## Cs3RbAl4Cl16 (Pm)
r²SCAN results
density: 2.49 g/cm^3
ΔE vs. competing phases: 0 meV per atom
atomization energy per atom: 3.66 eV/atom

## Cs2Be2(SO4)3 (No. 8)
r²SCAN results
density: 3.05 g/cm^3
ΔE vs. competing phases: 44 meV per atom
atomization energy per atom: 4.69 eV/atom

## BaCoSi2O6 (Cmme)
r²SCAN+U results
density: 4.05 g/cm^3
ΔE vs. competing phases: 42 meV per atom

## HfTa2Co2Si3 (No. 63)
GGA-PBE results
density: 10.79 g/cm^3
atomization energy per atom: 6.51 eV/atom
DOS at the Fermi level: 0.60 per eV per atom

## H2SiO (R-3)
r²SCAN+D4 results
density: 1.34 g/cm^3
ΔE vs. competing phases: 87 meV per atom

## Ba2FeO3 (No. 71)
r²SCAN+U results
density: 5.96 g/cm^3
ΔE vs. competing phases: 13 meV per atom

## cubic Laves phase LaAl2
BEEF-vdW results
density: 4.76 g/cm^3
DOS at the Fermi level: 0.68 per eV per atom
experiment: density 4.74 g/cm³ (X-ray density)

## CsEuI2Br (No. 127)
r²SCAN+rVV10 results
density: 4.45 g/cm^3
ΔE vs. competing phases: 49 meV per atom
atomization energy per atom: 3.46 eV/atom

## LiFeP (No. 129)
r²SCAN+rVV10 results
density: 3.76 g/cm^3
ΔE vs. competing phases: -12 meV per atom
atomization energy per atom: 3.95 eV/atom
DOS at the Fermi level: 0.11 per eV per atom

## zinc-blende InSb (F-43m)
r²SCAN results
density: 5.58 g/cm^3
ΔE vs. competing phases: -232 meV per atom
DOS at the Fermi level: 0.00 per eV per atom
experiment: density 5.78 g/cm³ (300 K)

## La6Sn3Br2Cl4 (P3m1)
r²SCAN+rVV10 results
density: 5.20 g/cm^3
ΔE vs. competing phases: 30 meV per atom
atomization energy per atom: 4.78 eV/atom

## CoGa2O4 (No. 227)
r²SCAN+U results
density: 5.98 g/cm^3
ΔE vs. competing phases: -50 meV per atom